First-principles data

| Crystal | Case | Method | Remark | Result |
|---|---|---|---|---|
| bilayer heterostructure of H-WSTe atop WSe₂ (stacking sequence AbA CaC, Te-W-S with Te at the interface) | sites lettered from the bottom, anions in capitals, strained to a common lattice | HSE06 on r2SCAN+rVV10 geometries | not checked against measurements | valence band maximum relative to the vacuum above (at Γ) -6.161 eV; share of the valence band maximum on layer 1 from the bottom 3 %; share of the valence band maximum on layer 2 from the bottom 97 %; conduction band minimum relative to the vacuum above (at K) -5.003 eV; share of the conduction band minimum on layer 1 from the bottom 100 %; share of the conduction band minimum on layer 2 from the bottom 0.00 % |
| monolayer of SnSe₂ stacked on an identically oriented ZrSe₂ monolayer in the AbC AbC arrangement | sites lettered from the bottom, anions in capitals, strained to a common lattice | rev-vdW-DF2 with spin-orbit coupling | not checked against measurements | valence band maximum relative to the vacuum above (at Γ) -5.725 eV; share of the valence band maximum on layer 1 from the bottom 96 %; share of the valence band maximum on layer 2 from the bottom 4 %; conduction band minimum relative to the vacuum above (at M) -5.499 eV; share of the conduction band minimum on layer 1 from the bottom 58 %; share of the conduction band minimum on layer 2 from the bottom 42 % |
| 3R-stacked bilayer MoS₂ (AbA BcB) | under a vertical pressure of 2 GPa, sites lettered from the bottom, anions in capitals | rev-vdW-DF2 | not checked against measurements | valence band maximum relative to the vacuum above -5.590 eV; conduction band minimum relative to the vacuum above -4.518 eV |
| 5-layer stack of BN in Ab Bc Ca Ab Bc stacking | sites lettered from the bottom, anions in capitals | rev-vdW-DF2 | not checked against measurements | valence band maximum relative to the vacuum above -5.480 eV; conduction band minimum relative to the vacuum above -1.604 eV |
| 1L-MoSe₂ on polar 1L-Ga₂Se₃ (α-In₂Se₃ type) | 2×2 on √3×√3 cells, rotated by 30°, the polar layer strained to fit, the polar layer's dipole towards MoSe2, which lies on its fourfold side | rev-vdW-DF2 | not checked against measurements | valence band maximum relative to the vacuum above -5.137 eV; conduction band minimum relative to the vacuum above -4.098 eV |
| a 6-layer stack of WSe2 in AbA BcB AbA BcB AbA BcB stacking | sites lettered from the bottom, anions in capitals | r2SCAN+rVV10 | not checked against measurements | valence band maximum relative to the vacuum above (at Γ) -5.073 eV; share of the valence band maximum on layer 1 from the bottom 4 %; share of the valence band maximum on layer 2 from the bottom 18 %; share of the valence band maximum on layer 3 from the bottom 29 %; share of the valence band maximum on layer 4 from the bottom 31 %; share of the valence band maximum on layer 5 from the bottom 16 % |
| bilayer of MoSSe (S-Mo-Se from the bottom) in AbA CbC stacking | sites lettered from the bottom, anions in capitals | HSE06 on r2SCAN+rVV10 geometries | not checked against measurements | valence band maximum relative to the vacuum above (at Γ) -4.890 eV; share of the valence band maximum on layer 1 from the bottom 84 %; share of the valence band maximum on layer 2 from the bottom 16 %; conduction band minimum relative to the vacuum above (at K) -3.635 eV; share of the conduction band minimum on layer 1 from the bottom 0.00 %; share of the conduction band minimum on layer 2 from the bottom 100 % |
| 4-layer stack of H-MoTe2 in AbA CaC AbA BcB stacking | sites lettered from the bottom, anions in capitals | rev-vdW-DF2 | not checked against measurements | valence band maximum relative to the vacuum above -5.063 eV; conduction band minimum relative to the vacuum above -4.225 eV |